Computed values

| compound | case | functional | remark | E_seg^FS (interstitial site in bulk Au → most stable site on either fracture surface, negative = bound) [eV] |
|---|---|---|---|---|
| nitrogen at the [1-10] tilt Σ11 (113) symmetric coincidence-site-lattice grain boundary in FCC Au | areal solute density 1/0.71 nm⁻² | r2SCAN | not checked against measurements | -1.13 |